AlN$_{3}$Sc$_{2}$ [P$\bar{3}$m1, #164] was studied in DFT-LDA (remark: doubtful: the gap is so narrow that the bands may be inverted), where its electron effective mass m* equals 0.28 m₀.
Within GGA-PBEsol, an atomically thin sheet of Bi$_{5}$SbSeTe$_{8}$ (ε$_{biax}$ = -2% in plane) is found to have an electron effective mass m* of 0.10 m₀.
Within GGA-PBEsol, Ge$_{3}$N$_{4}$ [P31c, #159] is found to have an electron effective mass m* of 0.26 m₀.
Within GGA-PBEsol, CdZnSSe [Pmm2] (+1.2% uniaxial strain along [010]) is found to have an electron effective mass m* of 0.10 m₀.
ordered In$_{0.5}$Ga$_{0.5}$Se [P3m1, #156] was studied in rev-vdW-DF2 (remark: doubtful: the gap is so narrow that the bands may be inverted), where its electron effective mass m* equals 0.06 m₀.
15R-CSi (ε$_{biax}$ = -0.5% in the (0001) plane) was studied in AM05, where its electron effective mass m* equals 0.35 m₀. When unstrained CSi (15R, R3m) is measured, the electron mass is 1 m_e.
MgO$_{3}$Zn$_{2}$ [Cmc2$_{1}$, #36] (ε$_{biax}$ = -3% in the (001) plane) was studied in GGA-PBE, where its electron effective mass m* equals 0.23 m₀.
Within mBJ, LiZnPTe4 [I-4] is found to have an electron effective mass m* of 0.80 m₀.
Within GGA-PBEsol, ordered Hf$_{0.8}$Zr$_{0.2}$O$_{2}$ [C2/m, #12] (remark: doubtful) is found to have an electron effective mass m* of 0.94 m₀.
Si3GeO8 [R-3] (+3% biaxial strain in the (0001) plane, other dimensions held) was studied in rev-vdW-DF2, where its electron effective mass m* equals 0.30 m₀.
Within GGA-PBE, B$_{6}$P [R$\bar{3}$m, #166] is found to have an electron effective mass m* of 0.38 m₀.
Within r²SCAN, ordered Ba$_{0.5}$Sr$_{0.5}$Hf$_{0.5}$Ti$_{0.5}$O$_{3}$ [P4/nmm, #129] (remark: doubtful) is found to have an electron effective mass m* of 0.73 m₀.
ordered HfSnSe$_{0.5}$S$_{3.5}$ [P1, #1] (ε$_{biax}$ = +1.5% in the (001) plane) was studied in GGA-PBEsol (remark: doubtful: the gap is so narrow that the bands may be inverted), where its electron effective mass m* equals 0.48 m₀.
Within GLLB-SC, CdF$_{4}$Sr [R$\bar{3}$m, #166] is found to have an electron effective mass m* of 0.66 m₀.
BrI$_{2}$PbRb [Pmmm, #47] (at a pressure of 8 GPa) was studied in DFT-LDA (remark: doubtful: the gap is so narrow that the bands may be inverted), where its electron effective mass m* equals 0.20 m₀.
Within GGA-PBEsol, ordered Mg$_{0.5}$Zn$_{0.5}$O [Pmn2$_{1}$, #31] (under biaxial strain of +2% in the (001) plane, other dimensions fixed) is found to have an electron effective mass m* of 0.26 m₀.